| Compound | Space group | Method | Remark | Result |
|---|---|---|---|---|
| F₆Hg₃O₂Zr | P3̄m1, no. 164 | r2SCAN+SOC | - | valence-band spin splitting Δv 0.00 meV; valence-band spin-splitting constant 0.00 eV Å; CB spin splitting 0.00 meV; spin-splitting strength α in the conduction band 0.00 eV Å |
| intermetallic Ti₃CuGa₃ | C2/m, no. 12 | r2SCAN meta-GGA | metallic, and in good metals electrons carry most of the heat | B/G 1.95; vl 5.73 km/s; vt 3.16 km/s; average sound velocity 3.52 km/s; Debye temperature 422 K; minimum lattice thermal conductivity 1.1 W m⁻¹ K⁻¹ |
| Pd₃Pb₂As (palladium lead arsenide) | Cmc2₁, no. 36 | r2SCAN meta-GGA | - | worst-axis resistivity scaling figure of merit ρ0 × λ 27.2 ×10⁻¹⁶ Ω m² |
| FeRbSSe | C2/m, no. 12 | r2SCAN+rVV10 | - | largest spin magnetic moment in an atom-centered sphere 3.23 Bohr magnetons |
| Fe4CoPt3 | I4/mmm | r2SCAN meta-GGA | - | Fe 3d partial density of states at the Fermi level per eV per Fe atom 1.10; Co 3d partial density of states at the Fermi level per eV per Co atom 0.60; Pt 5d partial density of states at the Fermi level per eV per Pt atom 0.31 |
| intermetallic Ba₃Au₂Al₄ | C2/m, no. 12 | r2SCAN meta-GGA | - | worst-axis resistivity scaling figure of merit ρ0 × λ 50.5 ×10⁻¹⁶ Ω m² |
| Ca3ZnAl3 | C2/m | r2SCAN meta-GGA | metallic, and in good metals electrons carry most of the heat | B/G 1.66; vl 5.61 km/s; vt 3.24 km/s; average sound velocity 3.59 km/s; Debye temperature 364 K; minimum lattice thermal conductivity 0.78 W m⁻¹ K⁻¹ |
| MgNiAu₂O₆ (magnesium nickel gold oxide) | C2/c, no. 15 | r2SCAN+U | - | DOS(EF) 0.33 per eV per atom |